Simulation summary

hybrid DFT (HSE06) run on Ga-Zn-O in the amorphous phase (Ga:Zn at. ratio 2:1), O vacancy (charge +1; the missing O was bonded to 2 Ga and 1 Zn; nearest metals Ga at 1.9 Å, Zn at 2.0 Å, Ga at 2.2 Å, Ga at 3.2 Å and Ga at 3.5 Å) (remark: not checked against measurements; a learned potential made the glass) finished: energy relative to the average of the two neighboring charge states (positive if this form is never stable) = 0.71 eV
PBEsol ΔSCF on r²SCAN+rVV10 geometries run on bare TiSi₂ (001) substrate (C54 phase), As atom (in AsH2; bonded to 2 H, and to Si and Ti of the surface) of reacted AsH3 (split into AsH2 (on Si and Ti) and H (on Si and Ti)), coverage 0.64 per nm² (remark: its lab check passed, but had no case like this; the thin slab distorts; the surface is metastable, as it has a lower form; its calibration, in a metal, may not carry over; other products may be lower) finished: binding energy Eb of the arsenic 3d5/2 level with respect to the Fermi energy after calibration to one experimental line = 41.80 eV
RPBE + Boltzmann transport run on hexagonal TaB₂ (remark: the same calculation in r2SCAN missed its lab check) finished: a-axis phonon-limited resistivity at 295 K = 11.8 μΩ·cm, electrical resistivity due to phonon scattering at 295 K, current along c = 11.7 μΩ·cm, orientationally averaged phonon-limited resistivity at 295 K = 11.8 μΩ·cm
ωB97M-V//ωB97X-D3(BJ) run on gaseous Ti(OMe)2⁻, anion of: dimethoxotitanium finished: spin multiplicity of the ground state = 2
ωB97X-D3(BJ) run on gaseous SnMe2(tBu)⁻, singlet, anion of: (tert-butyl)dimethyltin finished: Hirshfeld charge on Sn = -0.02 e, Hirshfeld charge on each CH3 ligand = -0.30 e, sum of Hirshfeld atomic charges over the CMe₃ group = -0.38 e
r²SCAN ΔSCF run on a-In–Ga–Zn–O with cation ratio In:Ga:Zn = 3:1:1, Zn atom (neighbours O at 1.97, 2.03, 2.07 and 2.19 Å; H at 1.86 Å; nearest metal Zn at 2.96 Å; 1.79 Å from the defect) at an O vacancy holding one H (charge +1; as H on metal; the missing O was bonded to 2 In and 2 Zn; nearest metals Zn at 1.8 Å, In at 2.2 Å, Zn at 2.6 Å, In at 3.1 Å and Ga at 3.1 Å) (remark: not checked against measurements; a learned potential made the glass; without the cell's charged background, about 0.2 eV higher per unit of positive charge) finished: Zn 2p chemical shift in binding energy, referenced to the average of all Zn sites in the defect-free film = 0.14 eV
RPBE//rev-vdW-DF2 run on C2H6 adsorbed on Ru/Si-terminated CsCl-type RuSi(110) (remark: the same calculation in rev-vdW-DF2 missed its lab check) finished: adsorption energy (negative values indicate binding) = 0.18 eV, E_form using CH₄ gas and H₂ gas as references = 1.01 eV
DFT (PBEsol) run on MoSi₂, [11̄1] step on the (110) surface, C11b structure, unreconstructed, one layer high, from the vicinal (3 2 -1) surface with terraces 9.8 Å wide, lowest-energy edge termination in PBEsol at midway chemical potentials, whose least coordinated atom is Si with 5 neighbours, stoichiometric, mean over the Si atoms with 8 neighbours within 3.13 Å finished: displacement Δz from the ideal bulk site along the outward normal of the vicinal surface = -0.03 Å, average change from bulk in the lengths of bonds to neighboring atoms = -0.5 %
r²SCAN+rVV10 run on B-doped anatase TiO₂ with 2 B substituting for Ti and 1 oxygen vacancy per 8 formula units, lowest arrangement found, stress-free, space group P1 (remark: not checked against measurements; the anatase cell is probably only metastable) finished: average distance from Ti to its bonded neighbors = 1.917 Å, ECoN(Ti) = 5.3, average distance from B to its bonded neighbors = 1.368 Å, ECoN(B) = 2.9
PBEsol + Boltzmann transport with a constant relaxation time run on D023 Pd₃Tl, r2SCAN structure (remark: the same calculation in r2SCAN missed its lab check on Hall coefficients for a constant mean free path) finished: ordinary RH at 295 K (H ∥ a, low-field limit, negative if electron-like) = 18.1 ×10⁻¹⁰ m³/C, ordinary weak-field Hall coefficient at 295 K with the field along the c axis (negative for electron-like carriers) = -5.82 ×10⁻¹⁰ m³/C, direction-averaged ordinary low-field Hall coefficient RH at 295 K (negative for electrons) = 10.1 ×10⁻¹⁰ m³/C
LDA on r²SCAN+rVV10 geometries run on cubic-derived (Fm-3m) HfO₂ (110) film with 8 layers of metal ions and vacuum on both sides, with 2 H2O taken up on each face per 36 Å² cell (remark: the same calculation in r2SCAN+rVV10 missed its lab check; the film left that phase as it relaxed, and what it became depends on the search; rough, as the bare film leaves this phase) finished: adsorption energy per H₂O relative to the bare film (negative if favorable) = -2.216 eV
transition-state theory on optB88-vdW//r²SCAN+rVV10 run on OH-terminated a-MoO₃ (4.1 OH/nm²) as a model for molybdenum native oxide, reaction MoCl5 → MoCl4* + Cl* at a full inhibitor layer of butanethiol (bound by BuSH + OH* → C4H9S* + H2O; 4.1 per nm²), 1.46 nm² cell, gas at 10 Pa (remark: not checked against measurements; a product has no bond to the surface, and might desorb; a surface atom is drawn up, over an unknown barrier; includes a rearrangement of the surface; may be too low, as electrons probably enter the slab's coarsely sampled conduction band; no saddle was found; one patch of a glass that a learned potential made; other bonds change too; the product can fall back, so it assumes a further step that takes 1 s; the products lie above the transition state; with estimated vibrations) finished: log10(net TOF / s⁻¹) at 250 °C, without competing reactions = -6.1, log10(net TOF / s⁻¹) at 400 °C, without competing reactions = -7.8, log10(net TOF / s⁻¹) at 550 °C, without competing reactions = -8.8
RPBE + transition-state theory with a kT/h prefactor run on unbroken, regular In-O bond in the vicinity of the a-SiO₂-on-a-InGaZnO₄ interface (model no. 2), 0.4 Å into the amorphous SiO2 from interface 1, total charge 0, reaction: In-O + HF → In-F + H-O (remark: one path at one site in one model; the bonds that change differ from those named; no saddle lies above both ends; not checked against measurements) finished: lg(kf/s⁻¹), ZPE-corrected, at 125 °C = -2.9, lg(kf/s⁻¹), ZPE-corrected, at 400 °C = 3.8
HSE06 (partly with r²SCAN force constants) + T-matrix and Boltzmann transport run on c-Si, Te_Si, charge +2, no free-carrier scattering, 1e20 defects/cm³, 300 K, relaxation-time approximation (remark: the same calculation in r2SCAN missed its lab check on dopants that give free carriers) finished: frequency at which the cumulative κL reaches 50% of its total = 1.5 THz, phonon mean-free-path threshold below which 50% of heat conduction occurs = 880 nm
rev-vdW-DF2 run on tetragonal Ni₁₂P₅ (remark: not checked against measurements; has imaginary modes) finished: enthalpy of formation at 298 K from solid Ni and black phosphorus (harmonic approximation) = -0.476 eV atom⁻¹
ωB97M-V without VV10//ωB97X-D3(BJ) run on gaseous Ni(allyl), name: (allyl)nickel (remark: not checked against measurements) finished: isotropic static electronic polarizability = 9.77 Å3